Calculated properties

Formula  Symmetry  System  Method  Remark  Binding energy Eb of the defect pair (negative for attraction) [eV]
In6Ga6PN9As2  P3m1  middle pair  r2SCAN  -  -0.371
monoclinic Al4GaB7P12  Cm  pair in the close arrangement  r2SCAN  doubtful: the cell isn't fully relaxed  -0.451
triclinic Y7AuO12  P1  pair in the close arrangement  HSE06  doubtful: two programs disagree under PBEsol  -1.888
CdIn5Al6N12  Pmm2  far pair  r2SCAN  -  -0.041
monoclinic Sr6Au9Ag3Al10Cd2  P2  distant dopant pair  BEEF-vdW  doubtful: it includes the strain energy of another functional's geometry  -0.020
orthorhombic Ba2Ga4PSe7  C222  pair in the close arrangement  PBEsol  doubtful  -0.052
triclinic Ge7SbSSe6Te  P1  distant dopant pair  optB88-vdW  doubtful: it includes the strain energy of another functional's geometry  -0.033
Ge8Ru2AsP7  P1  middle pair  HISS  doubtful: it includes the strain energy of another functional's geometry  0.017
tetragonal Ta4Ir4Al7Pb  I4/mmm  intermediate pair  MS-B86bl  doubtful: it includes the strain energy of another functional's geometry  -0.183
triclinic Mg2Ag4Ga2OF13  P1  pair in the close arrangement  r2SCAN+rVV10  doubtful: the reference from which the result counts may be unsound  0.314
tetragonal AgPd11Cu4B2  P4/mmm  intermediate pair  PBEsol  doubtful  0.158
rhombohedral Cd2Al7GeAs8S2  R3m  intermediate pair  TM  doubtful: it includes the strain energy of another functional's geometry  0.037
monoclinic Zr2Sn4S5ClSe6  Cm  distant dopant pair  rVV10  -  0.361
monoclinic Ta8Nb2C7S  Cm  pair in the close arrangement  PET-OMat-S (machine-learned potential)  -  -0.394
triclinic Pt3BSi8P6  P1  distant dopant pair  PBEsol  -  0.731
Pt2Ni4Al5Ga  I4mm  far pair  HSE06  doubtful: it includes the strain energy of another functional's geometry  0.185
monoclinic Zr13Re2Te12  Cm  distant dopant pair  HSE06  doubtful: it includes the strain energy of another functional's geometry  0.919
tetragonal Fe5AgGe2  P-4m2  intermediate pair  HSE06  doubtful: it includes the strain energy of another functional's geometry  0.391
monoclinic In6Ga2P2As5Te  Cm  pair in the close arrangement  HSE06  doubtful: it includes the strain energy of another functional's geometry  0.258
Ca9Ag18Cd2Ga16  Cm  middle pair  WC  doubtful: it includes the strain energy of another functional's geometry  0.026
triclinic Mg5SbZn3S9  P1  distant dopant pair  SevenNet-0+D3(BJ) (machine-learned potential)  doubtful: the cell, or its vacuum, may be too small for this result  0.280
La6Sc3CoPt5  C2/m  far pair  HSE06  doubtful: it includes the strain energy of another functional's geometry  0.001
orthorhombic Be2Cu4Sn2PS7  Imm2  pair in the close arrangement  PBEsol  doubtful  0.112
triclinic Sn2Pb19S15Se6  P1  pair in the close arrangement  optB86b-vdW  doubtful: it includes the strain energy of another functional's geometry  -0.034